According to r2SCAN+U, ZnNiO2 in R-3m has a bulk modulus B of 202 GPa.

At the r2SCAN level, TiCo2Al5 in I4/mmm shows a bulk modulus B of 140 GPa.

At the r2SCAN+U level, BaMn(CO3)F2 in P63/m shows a bulk modulus B of 67 GPa.

At the r2SCAN level, Y3GaN in Pm-3m shows a bulk modulus B of 95 GPa.

According to r2SCAN, Cu5Si in R32 has a bulk modulus B of 167 GPa.

At the r2SCAN level, CoAl6 in C2/c shows a bulk modulus B of 113 GPa.

At the r2SCAN level, Sc2Co5B4 in Pbam shows a bulk modulus B of 211 GPa.

At the r2SCAN level, Ca4Ta6O19 in I23 shows a bulk modulus B of 103 GPa.

According to r2SCAN, β-Mn3Al9Si has a bulk modulus B of 116 GPa.

According to r2SCAN, Gd4PdO7 in P-1 has a bulk modulus B of 151 GPa.

According to r2SCAN, Ti6Zn7 in R-3m has a bulk modulus B of 119 GPa.

According to r2SCAN, Dy2Ni3Si5 in Ibam has a bulk modulus B of 146 GPa.

At the r2SCAN level, ZnCN2 in I-42d shows a bulk modulus B of 77 GPa.

According to r2SCAN, Ta5Ga3 in I4/mcm has a bulk modulus B of 196 GPa.

According to r2SCAN, InZr2Te4 in P2/m has a bulk modulus B of 26 GPa.

At the PBEsol level, alpha-ThSi2-type LaSi2 in I41/amd shows a bulk modulus B of 86 GPa.

At the r2SCAN level, marcasite-type OsTe2 shows a bulk modulus B of 130 GPa.

At the r2SCAN+rVV10 level, Ca3Al2O6 in R3 shows a bulk modulus B of 99 GPa.

At the r2SCAN level, KSbO2 in C2/c shows a bulk modulus B of 31 GPa.

At the r2SCAN level, ordered Hf0.5Ti1.5C in P-3m1 shows a bulk modulus B of 142 GPa.

According to r2SCAN, Mg8IrPd40Sb7 in I4/mmm has a bulk modulus B of 141 GPa.

At the r2SCAN level, TiTa4Re11 in Pm-3m shows a bulk modulus B of 320 GPa.

At the r2SCAN level, Sm3BiO6 in R-3 shows a bulk modulus B of 136 GPa.

According to r2SCAN, ZrTi2N4 in Fd-3m has a bulk modulus B of 234 GPa.

According to r2SCAN, Hf5Sn2 in C2/m has a bulk modulus B of 116 GPa.

According to r2SCAN+rVV10, TaBSe in R-3m has a bulk modulus B of 79 GPa.

According to r2SCAN+rVV10, Mg4Al in C2/m has a bulk modulus B of 46 GPa.

According to r2SCAN+rVV10, InAsTe3 in P21/c has a bulk modulus B of 21 GPa.

At the r2SCAN level, AgSi15C16 in I-43m shows a bulk modulus B of 216 GPa.

According to r2SCAN, BaCu2GeS4 in P3121 has a bulk modulus B of 63 GPa.

According to r2SCAN, ScHf2N2 in Immm has a bulk modulus B of 178 GPa.

At the r2SCAN level, Ca2ZnSi3 in Fmmm shows a bulk modulus B of 68 GPa.